DFT results

Calculations on α-GeTe in R3m (temperature: 900, bands: hse06, carriers: electrons, doping: 19) with AMSET without the carriers' screening of phonons (r2SCAN's bands fitted to HSE06's, with spin-orbit coupling) yield a polar optical phonon scattering rate of electrons in the pure crystal at 900 K of 50.4 per ps and an n-type Seebeck coefficient S (10¹⁹ cm⁻³, 900 K, AMSET) of -384 μV K⁻¹.